Simulation summary

At the r²SCAN+rVV10 level, the etch step CF4(g) → CF3 (on 1 Ag) + F (on 3 Ag) (CF4 breaking its C-F bond) on clean (111) surface of silver (simulation cell with a 1.15 nm² cross-section parallel to the surface) shows an interatomic F-C distance in the activated complex (bond cleaved by the reaction) of 2.04 Å and a lower bound on the imaginary-mode wavenumber of the transition state of 335 1/cm.